First-principles data

| Crystal | Space group | Theory | net magnetization [Bohr magnetons per atom] |
|---|---|---|---|
| NiAuBi3 | P6_3mc, no. 186 | r²SCAN+rVV10 | 0.00 |